DFT results

We ran r²SCAN on La₂Cu₄ZnGe₃ [P4̄m2] and found that its electrons per atom (filled shells, La 5d) is 2.4, its band centre from the Fermi level (filled shells, La 5d) is -2.48 eV, its electrons per atom (filled shells, La 4f) is 0.2, its band centre from the Fermi level (filled shells, La 4f) is -1.86 eV, its electrons per atom (filled shells, Cu 3d) is 9.7 and its band centre from the Fermi level (filled shells, Cu 3d) is -3.33 eV.
When xonotlite (Ca₆Si₆O₁₇(OH)₂) [P1̄] is calculated with r²SCAN, the volume is 13.4 Å³ per atom.
When HfRh₄Ga₃ [P4/mmm] is calculated with r²SCAN, the electrons per atom (filled shells, Hf 5d) is 2.8, the band centre from the Fermi level (filled shells, Hf 5d) is -3.80 eV, the electrons per atom (filled shells, Rh 4d) is 8.4, the band centre from the Fermi level (filled shells, Rh 4d) is -3.26 eV, the electrons per atom (filled shells, Ga 4s) is 1.0 and the band centre from the Fermi level (filled shells, Ga 4s) is -8.06 eV.
When C₁₃H₁₅ClO₇ [P1] is calculated with r²SCAN+rVV10, the nearest neighbours (H–O) is 0.97 Å, the nearest neighbours (C–H) is 1.08 Å, the nearest neighbours (C–O) is 1.24 Å, the nearest neighbours (C–C) is 1.34 Å and the nearest neighbours (C–Cl) is 1.81 Å.
When Sc₂Cd₂C [R3̄m] is calculated with r²SCAN, the resistivity times mean free path along worst axis is 19.0 ×10⁻¹⁶ Ω m².
We ran r²SCAN on Pt₆AgB₃ [Cm] and found that its volume is 13.9 Å³ per atom.
When Li3PtIn3O8 [R-3m] is calculated with r²SCAN shifted to the HSE06 gap, the refractive index at long wavelengths is 2.02, the electronic permittivity is 4.09, the refractive index at 589 nm is 2.07, the birefringence at long wavelengths is 0.131, the birefringence at 589 nm is 0.144 and the Abbe number is 28.
We ran r²SCAN+U on CuZrTiO₅ [P2₁2₁2₁] and found that its electrons per atom (filled shells, O 2p) is 5.0 and its band centre from the valence band top (filled shells, O 2p) is -2.97 eV.